Simulation summary

Formula	Case	Method	Remark	Result
an isolated pair of neutral Ca and Mn atoms	lowest electronic state found	scalar-relativistic r2SCAN	-	energy difference ΔE between the second-lowest and lowest electronic configurations found at a separation of 2 Å 0.60 eV; energy difference ΔE between the second-lowest and lowest electronic configurations found at a separation of 2.2 Å 0.35 eV; energy difference ΔE between the second-lowest and lowest electronic configurations found at a separation of 2.4 Å 0.11 eV; energy difference ΔE between the second-lowest and lowest electronic configurations found at a separation of 2.6 Å 0.38 eV; energy difference ΔE between the second-lowest and lowest electronic configurations found at a separation of 2.8 Å 0.35 eV
unsupported 8-cation-layer ZrO₂ (111) slab cleaved from the cubic Fm-3m phase	both faces clean, not allowed to lower its symmetry	LDA on r2SCAN+rVV10 geometries	not checked against measurements	total energy of the corresponding bulk phase relative to the bulk m-phase (P21/c) 94.9 meV per cation
the reaction CCHCHCHCC* → CCCHCHCC* + H* on Mo(321)	-	optB88-vdW//rev-vdW-DF2	the same calculation in rev-vdW-DF2 missed its lab check	activation energy from the adsorbed reactant 1.00 eV
Ga on As's site near the interface of pseudomorphic Al0.25Ga0.75As on GaAs(001)	at a depth of 4.9 Å in the Al₀.₂₅Ga₀.₇₅As from interface 1, with 1 Al + 3 Ga as nearest neighbors	TASK	one site in one model; shallow levels aren't counted	stable charge state at the VBM of GaAs 0.00 e; stable defect charge state at EF = EC of GaAs -2 e
amorphous In-Ga-Zn oxide (In:Ga:Zn = 1:3:6)	O atom (bonded to 2 Ga and 1 Zn; 3.29 Å from the defect) at interstitial H (charge +1; as a hydroxyl; nearest metals Ga at 2.4 Å, Zn at 2.6 Å, Zn at 2.7 Å, Zn at 2.8 Å and Ga at 3.2 Å)	DFT (r2SCAN)	not checked against measurements; a learned potential made the glass; without the cell's charged background, about 0.2 eV higher per unit of positive charge; with the core hole its sign may differ	initial-state oxygen 1s core-electron binding energy minus its mean value in the film without defects 0.25 eV; change in the atom's initial-state O 1s binding energy on introducing the defect 0.09 eV
an O vacancy near the interface of amorphous ZrO2 on amorphous Al2O3	3.1 Å into the amorphous Al2O3 from interface 2, at a site bonded to 3 Al	hybrid DFT (HSE06)	one site in one model; this method missed its lab check	isotropic part of the 27Al hyperfine tensor at the atom with the largest spin, charge state +1 534.9 MHz
the gas-phase dissociative ionization e⁻ + GeEt2 → GeEt + C2H5⁺ + 2 e⁻	-	PBE0-D3(BJ)//ωB97X-D3(BJ)	not checked against measurements	thermochemical threshold at 0 K 10.63 eV
reaction Co(iPr-amd)2* → Co(CH3CH(CH3)NC(CH2)NCH(CH3)CH3)(iPr-amd)* + H* on Si-terminated CoSi2(111)	iPr-amd: N,N'-diisopropylacetamidinate	RPBE//rev-vdW-DF2	may be bound too weakly, as this method favours another spin; the reactant is unbound in this method, so this means little	activation energy from the adsorbed reactant 1.04 eV
the gas-phase dissociation ZnCl(OAc) → ZnCl + OAc	-	PBE0-D3(BJ)//ωB97X-D3(BJ)	not checked against measurements	bond strength (BDE, 0 K) 4.13 eV
baddeleyite-type hafnium dioxide	Ni_Hf, spin state with total moment 1 μB for defect charge -1 and 2 μB for defect charge -2	HISS	the spin is unsure; this method missed its lab check	double acceptor level (1-/2-) above Ev 1.69 eV; double acceptor level (1-/2-) below Ec 4.88 eV
single gas-phase pair of neutral Ne and V atoms	ΔE = E_pair − ΣE_atom, lowest electronic state identified	scalar-relativistic Hartree-Fock	not checked against measurements	interaction energy at a separation of 0.4 Å 1006.4 eV; interaction energy at a separation of 0.45 Å 717.6 eV; interaction energy at a separation of 0.5 Å 515.5 eV; interaction energy at a separation of 0.6 Å 281.7 eV; interaction energy at a separation of 0.7 Å 167.0 eV; interaction energy at a separation of 0.8 Å 107.1 eV
H/Si(110) surface, H-covered everywhere but the reaction site	reaction Si2H6(g) → Si2H5* + H* (dissociative adsorption) at two bonded surface atoms (bare Si and bare Si), surface cell area 1.25 nm²	transition-state theory on RPBE//r2SCAN+rVV10	r2SCAN+rVV10 missed its lab check on barriers	log10 of the gas-surface reaction rate in s⁻¹ per free site at a reactant gas pressure of 1 Torr and 400 °C -2.7; log10 of the gas-surface reaction rate in s⁻¹ per free site at a reactant gas pressure of 1 Torr and 600 °C -1.7; log10 of the gas-surface reaction rate in s⁻¹ per free site at a reactant gas pressure of 1 Torr and 800 °C -1.0; log10 of the gas-surface reaction rate in s⁻¹ per free site at a reactant gas pressure of 1 Torr and 1000 °C -0.5
the aqueous cleavage of the Si-O bond of SiF3-OGe(OH)3 (a cluster model of SiGe's oxide) by H3PO4	3 further explicit waters, etchant at 1 mol/L, associative path	LC-ωPBE-D3(BJ)/SMD//B3LYP-D4	this method missed its lab check; the change with temperature is unreliable	decadic logarithm of the Eyring–Polanyi rate per bond in s⁻¹ at 80 °C with etchant at 1 mol dm⁻³ 5.8; decadic logarithm of the Eyring–Polanyi rate per bond in s⁻¹ at 160 °C with etchant at 1 mol dm⁻³ 4.8
O-covered W(110) at a coverage of 4.7 O atoms/nm², starting from the clean surface	surface unit cell of 0.85 nm²	r2SCAN+rVV10	from a provisional projection	mean O-W ICOHP for added O bonded to 3 W -4.14 eV; mean ICOBI per O–W bond, added O with 3 W neighbours 0.51
the reaction NH3* + F* → NH2* + HF* on Ru(0001) precovered with 5.9 N per nm²	1.02 nm² cell	r2SCAN+rVV10//rev-vdW-DF2	not checked against measurements	energy of reaction with all species adsorbed separately 0.75 eV
reaction step from AlH₃* and RhCl₃* to AlH₃Cl* and RhCl₂* on the Rh(111) facet	-	harmonic transition-state theory on optB88-vdW//rev-vdW-DF2	the same calculation in rev-vdW-DF2 missed its lab check on barriers; the barrier may be far too high, as the path may not begin at the reactant's lowest pose	log10 of the forward rate constant in site⁻¹ s⁻¹ at 200 °C and unit coverages 6.8; log10 of the forward rate constant in site⁻¹ s⁻¹ at 300 °C and unit coverages 7.7; log10 of the forward rate constant in site⁻¹ s⁻¹ at 400 °C and unit coverages 8.3; log10 of the backward rate constant in site⁻¹ s⁻¹ at 300 °C and unit coverages 0.3